First-principles data

compound & space group & case & method & remark & result \\
\hline
scandium tantalate (ScTaO4) & Pc, #7 & - & PBE & - & direction-averaged hole mass mh (harmonic mean) 2.622 m0 \\
SnSiGe2O8 & Imm2, #44 & - & PBEsol & - & direction-averaged hole mass mh (harmonic mean) 1.312 m0; VRH shear modulus G 122.9 GPa; modulus of elasticity (Hill average) 312.8 GPa; highest Γ-point phonon frequency of the simulation cell 849.1 cm-1; energy of mixing ΔE_mix (reference states: SiGeO4 and SnGeO4, both in space group I41md) 37.85 meV per atom; isotropic Poisson ratio (VRH) 0.273 \\
MgZn5S3Te3 & P31m, #157 & - & r2SCAN & - & direction-averaged hole mass mh (harmonic mean) 0.353 m0; highest Γ-point phonon frequency of the simulation cell 367.8 cm-1; energy of mixing ΔE_mix (reference states: Mg2STe and Zn2STe, both in space group P3m1) 36.72 meV per atom \\
BaSrH3NO6 & P-6, #174 & - & PBE & doubtful & direction-averaged hole mass mh (harmonic mean) 4.180 m0 \\
Tl3NSeS2 & Cm, #8 & - & r2SCAN & - & direction-averaged hole mass mh (harmonic mean) 0.936 m0 \\
Hf4ZrSe10 & C2/m & sheet, 2 layers & vdW-DF-C09 & - & direction-averaged hole mass mh (harmonic mean) 0.177 m0 \\
ordered W0.5Mo0.5Se2 & Pmma, #51 & ultrathin sheet, 2L & r²SCAN+D3(BJ) & - & direction-averaged hole mass mh (harmonic mean) 1.284 m0 \\
Zn2PI & P3m1, #156 & - & PBEsol & - & direction-averaged hole mass mh (harmonic mean) 0.245 m0; VRH shear modulus G 14.90 GPa; modulus of elasticity (Hill average) 38.83 GPa; c11 97.98 GPa; c12 39.56 GPa \\
La2ScAlO6 & R-3 & - & LAK & doubtful & direction-averaged hole mass mh (harmonic mean) 1.101 m0 \\
CaSn3Ta4O14 & R-3m, #166 & - & PBEsol & doubtful & direction-averaged hole mass mh (harmonic mean) 0.826 m0 \\
Tl2ZnI2Cl2 & P2_1, #4 & - & PW91 & doubtful & direction-averaged hole mass mh (harmonic mean) 2.874 m0 \\
Ge4SOSeTe & Pm, #6 & - & MS2 & doubtful & direction-averaged hole mass mh (harmonic mean) 1.292 m0 \\
Hf2ZrTiO8 & I-4 & - & PBEsol & - & direction-averaged hole mass mh (harmonic mean) 1.555 m0 \\
TaReS4 & Pm, #6 & - & LDA & - & direction-averaged hole mass mh (harmonic mean) 0.678 m0 \\
SnGeSi4O12 & C222, #21 & - & optB86b-vdW & doubtful & direction-averaged hole mass mh (harmonic mean) 2.362 m0 \\
YNbO4 & P21 & - & PBEsol & - & direction-averaged hole mass mh (harmonic mean) 1.725 m0 \\
In3Ga3Al2As8 & Pm, #6 & - & r²SCAN+D3(BJ) & - & direction-averaged hole mass mh (harmonic mean) 0.150 m0 \\
RbGeBrI2 & Cm, #8 & - & PBEsol & - & direction-averaged hole mass mh (harmonic mean) 0.044 m0 \\
Ag4Pb2HfSnSe8 & C2 & - & PBEsol & - & direction-averaged hole mass mh (harmonic mean) 0.726 m0 \\
Mo2S2SeTe & Cm & sheet, 1 layer & LDA & - & direction-averaged hole mass mh (harmonic mean) 1.155 m0 \\
CsRbZrCl6 & F-43m, #216 & - & r2SCAN & doubtful & direction-averaged hole mass mh (harmonic mean) 1.871 m0 \\
ordered Mg0.8Zn0.2O & C2/m, #12 & - & r²SCAN+rVV10 & - & direction-averaged hole mass mh (harmonic mean) 1.244 m0 \\
LiSbO2 & P4mm, #99 & - & r2SCAN & - & direction-averaged hole mass mh (harmonic mean) 0.997 m0 \\
Cs2PtClF5 & I4mm, #107 & - & PBEsol & - & direction-averaged hole mass mh (harmonic mean) 3.515 m0; VRH shear modulus G 7.09 GPa; modulus of elasticity (Hill average) 18.15 GPa; highest Γ-point phonon frequency of the simulation cell 560.6 cm-1; isotropic Poisson ratio (VRH) 0.280; speed of sound (longitudinal, polycrystalline) 2.156 km s⁻¹ \\